Computed values

Ga1 Ni1 Sm1 (Pnma); r2SCAN; volume: 18.5 A^3/atom